First-principles data

According to r²SCAN+rVV10, IrRh3 (Pm-3m) has a mean density of states in a window of roughly ±0.4 eV centred on EF of 1.212 states/eV per atom.

At the PBEsol+U level, Mg5NiO6 (C2/m) shows a maximum local spin moment of 1.692 μB.

At the r²SCAN level, a Ge atom occupying an As lattice site (Ge_As) in In4P2AsSb (I-4) (1 of 5 replaced) shows a unit-cell edge length a of 6.121 angstrom, a length of lattice vector c of 12.19 angstrom, a doped-site bond distance d_avg, averaged over the 4 nearest neighbours of 2.617 angstrom and a per-atom volume change ΔV/V0 of 0.030 %.

According to optB88-vdW, a sheet of Hf3S2SeTe3 (R3) (1 layer) (remark: doubtful) has an E_vac − E_CBM of 4.75 eV.

At the HSE06 level, CsKScInO4 (P-1) shows a ΔHf of -2.13 eV/atom.

At the PET-OMAD-S (machine-learned potential) level, the (110) Pd3Te2 surface (Cmcm) (14.8 Å thick film) shows a surface energy per unit area of 0.76 J/m².

According to r²SCAN+D3(BJ), a two-dimensional crystal of AgSb2F12 (P-1) (1L) has a WF of 9.89 eV.

According to PBEsol, Co3Al (P-6m2) has a mean density of states in a window of roughly ±0.2 eV centred on EF of 0.758 states/eV per atom, an average Fermi velocity of 3.077 10⁵ m/s, a DOS spin polarization near EF of -30.33 % and a maximum local spin moment of 1.616 μB.

At the r²SCAN level, the (10-10) ScCu3Ga2 surface (P63/mmc) (10.7 Å thick film) shows a mean density of states in a window of roughly ±0.2 eV centred on EF of 0.436 states/eV per atom.

According to PBEsol, GdMnGe2O7 (Cmme) has a unit-cell edge length a of 7.836 angstrom, a lattice parameter b of 13.39 angstrom and a length of lattice vector c of 4.759 angstrom.

At the rVV10 level, a neutral Pt-on-Te antisite (site 1 of 2) in Pt5Se6Te4 (P-1) (30-atom cell) shows a mean density of states in a window of roughly ±0.4 eV centred on EF of 0.317 states/eV per atom.

At the HSE06 level, Ba2Zn7Al (P-4m2) shows a bulk modulus B0 of 41 GPa.